Simulation summary

Q: What does PBEsol on rescaled r2SCAN geometries give for an isolated 0.19 nm thick (100) slab of Ir (iridium) in Fm-3m (1 atomic layer, 300 K, current along [001]) (remark: not checked against measurements; the relaxation wasn't fully converged; functionals differ widely on its moments)?
A: The Sharvin conductance per unit width is 11.8 G₀/nm, the Sharvin conductance per unit area is 4.76 ×10¹⁵ S/m², the ballistic conductance per unit area relative to bulk is 2.31, the σ/σ_bulk in the constant relaxation time approximation with τ = τ_bulk is 1.83 and the percentage of ballistic conductance carried by majority-spin electrons is 46 %.